gas-phase electron-impact dissociative ionization TiH3(SH) + e⁻ → TiH3⁺ (rearranged) + SH + 2e⁻ by CCSD(T)//ωB97X-D3(BJ) (remark: not checked against measurements; a large triples correction) → thermochemical reaction threshold ΔE(0 K) 10.60 eV